Simulation summary

crystal & symmetry & method & result \\
\hline
orthorhombic HfSiTe$_4$ & Cmc2$_1$ & r2SCAN+rVV10 & theoretical density 6.84 g/cc; energy above the lowest-energy combination of other phases 30 meV/atom; cohesive energy per atom 4.09 eV per atom \\
LaRhP & I41md & DFT (r2SCAN) & atomic volume 20.6 Å^3/atom \\